Task: estimate the r2SCAN+rVV10 result for C11H11BrN2O2S (#2).
Answer: atomic volume 11 Å³ per atom

Q: What does r2SCAN+rVV10 give for Ba2SrNpS6 (P21/c)?
A: The largest sphere-integrated spin magnetic moment is 1.60 μ_B and the energy difference E_non-AM − E_AM between the most stable non-altermagnetic and altermagnetic orders is -1.7 meV per magnetic atom.